Computed values

We ran OFR2 on GeIKO₆ (space group P312) (uniaxially strained by +1.2% along [1-100]) and found that its strain energy per atom is 0.750 meV atom⁻¹ and its uniaxial stress σ (positive in tension) is 1.633 GPa.
We ran MACE-MPA-0 (machine-learned potential) on Al2Ga2P3As (space group Fmm2) and found that its volume is 21.5 Å³/atom.
We ran PBEsol on AuSbSr (space group P-6m2) (uniaxially strained by -1.6% along [11-20]) and found that its lowest zone-center optical phonon frequency (negative if imaginary) is 26.60 cm^-1.
We ran r²SCAN on AlCaGePd (space group R3m) and found that its density is 4.909 g/cm^3, its mean nearest-neighbour distance is 2.662 angstrom, its lattice parameter a is 4.285 angstrom, its cell parameter along the c axis is 15.71 angstrom and its mean bond length between the Al site and its 3 nearest neighbours is 2.477 angstrom.
We ran LDA on O₆SrV₂ (space group C2/m) (remark: doubtful) and found that its direction-averaged hole mass mh (harmonic mean) is 6.606 m₀.
We ran r²SCAN on rock-salt PbSe (space group Fm-3m) (+1.2% biaxial strain in the (110) plane) and found that its calculated lowest direct bandgap is 0.703 eV. When unstrained PbSe (rocksalt, Fm-3m) is measured, the smallest direct gap is 0.29 eV (300 K, direct).
When HfSi₄Zr₃ (space group Pm) is calculated with PBEsol, the formation enthalpy is -1.00 eV atom⁻¹.
We ran PBEsol on rock-salt InP ((110) plane strained biaxially by -0.5%) and found that its calculated band gap Eg is 0.00 eV. When unstrained InP (cubic (-43m), F-43m) is measured, the band gap is 1.35 eV.
We ran LDA (VWN) on AlErO₃ (space group R-3c) and found that its magnetization M is 0.60 μ_B/atom.
When Ag₃Sc₂ (space group I4/mmm) (P = 10 GPa) is calculated with mBEEF, the DOS within ~0.2 eV of EF is 0.551 states/eV per atom.
When Pb₆S₅Te (space group C2/m) is calculated with PBEsol (remark: doubtful: the gap is so narrow that the bands may be inverted), the electron effective mass is 0.12 m₀.
We ran r2SCAN+D3(BJ) on AgAuS₂ (space group C2/m) (uniaxially strained by +1% along [100]) (remark: without LO-TO splitting) and found that its top zone-centre optical mode is 328 cm^-1.
When NaNbO₂ (space group R3m) is calculated with PBEsol+DMFT, the max. long-lived d moment (PM state) is 0.000 Bohr magnetons and the max. instantaneous d moment is 1.510 Bohr magnetons.
We ran BEEF-vdW on NbO₆Sr₂Y (space group C2/m) and found that its formation enthalpy is -3.21 eV atom⁻¹.
We ran PET-OMAD-S (machine-learned potential) on Ge₃Si₂Zr (space group P3m1) (remark: without LO-TO splitting) and found that its top zone-centre optical mode is 384 cm^-1.
We ran rVV10 on Br₂FLa (space group P6₃/mmc) (under uniaxial strain of +1.5% in the [11-20] direction, other dimensions fixed) (remark: without LO-TO splitting) and found that its top zone-centre optical mode is 293 cm^-1.